Simulation summary

At the DFT-r2SCAN level, CaLaY4 [C2/m] shows a mean Bader charge (Ca) of 1.01 e and a mean Bader charge (La) of -0.29 e.

According to DFT-r2SCAN, Ca1 La3 Mg4 [Pmmm] has a mean Bader charge (Ca) of 1.21 e, a mean Bader charge (La) of 0.63 e and a mean Bader charge (Mg) of -0.77 e.

According to r2SCAN+rVV10, selenium disulfide [P1] has a mean Bader charge (Se) of 0.11 e and a mean Bader charge (S) of -0.06 e.

At the r2SCAN+rVV10 level, CsCdAuS2 [Cmme] shows a mean Bader charge (Cs) of 0.83 e, a mean Bader charge (Cd) of 0.89 e, a mean Bader charge (Au) of 0.00 e and a mean Bader charge (S) of -0.86 e.

At the r2SCAN+rVV10 level, Ba1 Mg1 Sn1 Te3 [P2<sub>1</sub>/m] shows a mean Bader charge (Ba) of 1.41 e, a mean Bader charge (Mg) of 1.60 e, a mean Bader charge (Sn) of 0.73 e and a mean Bader charge (Te) of -1.25 e.

According to DFT-r2SCAN, RbEuPO4 [Pnma] has a mean Bader charge (Rb) of 0.85 e, a mean Bader charge (Eu) of 1.66 e, a mean Bader charge (P) of 3.84 e and a mean Bader charge (O) of -1.59 e.

At the DFT-r2SCAN level, La1 Pt2 Sr1 [P2<sub>1</sub>/m] shows a mean Bader charge (Sr) of 1.35 e, a mean Bader charge (La) of 1.53 e and a mean Bader charge (Pt) of -1.44 e.

According to DFT-r2SCAN, H3 Li2 O3 Rb1 [P2<sub>1</sub>/m] has a mean Bader charge (Rb) of 0.84 e, a mean Bader charge (Li) of 0.89 e, a mean Bader charge (O) of -1.41 e and a mean Bader charge (H) of 0.54 e.

According to DFT-r2SCAN, Ag1 Au4 Ca2 Ga3 [P-4m2] has a mean Bader charge (Ca) of 1.48 e, a mean Bader charge (Ag) of -0.10 e, a mean Bader charge (Au) of -0.98 e and a mean Bader charge (Ga) of 0.35 e.

At the DFT-r2SCAN level, MnFe2Pt5 [Cmmm] shows a mean Bader charge (Mn) of 0.99 e, a mean Bader charge (Fe) of 0.93 e and a mean Bader charge (Pt) of -0.57 e.

According to DFT-r2SCAN, Ba3Zn9In2 [Immm] has a mean Bader charge (Ba) of 1.15 e, a mean Bader charge (Zn) of -0.35 e and a mean Bader charge (In) of -0.15 e.

At the DFT-r2SCAN level, Y6Mn2Ga [Immm] shows a mean Bader charge (Y) of 1.02 e, a mean Bader charge (Mn) of -1.88 e and a mean Bader charge (Ga) of -2.37 e.

At the DFT-r2SCAN level, C5 La4 [Pbam] shows a mean Bader charge (La) of 1.55 e and a mean Bader charge (C) of -1.24 e.

At the DFT-r2SCAN level, Ge2 Ru1 [C2/m] shows a mean Bader charge (Ru) of -0.42 e and a mean Bader charge (Ge) of 0.21 e.

According to r2SCAN+rVV10, Br1 Cd1 Cl3 K2 [Immm] has a mean Bader charge (K) of 0.89 e, a mean Bader charge (Cd) of 1.18 e, a mean Bader charge (Br) of -0.68 e and a mean Bader charge (Cl) of -0.76 e.

According to r2SCAN+U, CuFeCm<sub>2</sub>O<sub>6</sub> [P2<sub>1</sub>/c] has a mean Bader charge (Cu) of 1.35 e, a mean Bader charge (Fe) of 1.89 e, a mean Bader charge (Cm) of 2.14 e and a mean Bader charge (O) of -1.25 e.

At the DFT-r2SCAN level, Bi1 C1 Ga1 Y4 [Cmcm] shows a mean Bader charge (Y) of 1.62 e, a mean Bader charge (Ga) of -2.25 e, a mean Bader charge (C) of -2.31 e and a mean Bader charge (Bi) of -1.93 e.

At the r2SCAN+rVV10 level, La4Te7 [P-42m] shows a mean Bader charge (La) of 1.69 e and a mean Bader charge (Te) of -0.97 e.

According to DFT-r2SCAN, Fe8 Mo3 Ru1 [P3m1] has a mean Bader charge (Mo) of 0.40 e, a mean Bader charge (Fe) of -0.09 e and a mean Bader charge (Ru) of -0.52 e.

At the DFT-r2SCAN level, Ba4 Ga2 Zn3 [C2/m] shows a mean Bader charge (Ba) of 0.86 e, a mean Bader charge (Zn) of -0.67 e and a mean Bader charge (Ga) of -0.72 e.

According to r2SCAN+rVV10, Au2 Rb2 Se4 Zr1 [C222] has a mean Bader charge (Rb) of 0.81 e, a mean Bader charge (Au) of -0.17 e, a mean Bader charge (Zr) of 1.85 e and a mean Bader charge (Se) of -0.79 e.

At the DFT-r2SCAN level, Nb3Fe8Ga [P3m1] shows a mean Bader charge (Nb) of 0.92 e, a mean Bader charge (Fe) of -0.34 e and a mean Bader charge (Ga) of -0.04 e.

At the DFT-r2SCAN level, PdZn [C2/m] shows a mean Bader charge (Pd) of -0.44 e and a mean Bader charge (Zn) of 0.44 e.

At the r2SCAN+rVV10 level, Cs1 Er1 Ge1 Se3 [P2<sub>1</sub>/m] shows a mean Bader charge (Cs) of 0.80 e, a mean Bader charge (Er) of 1.89 e, a mean Bader charge (Ge) of 0.58 e and a mean Bader charge (Se) of -1.09 e.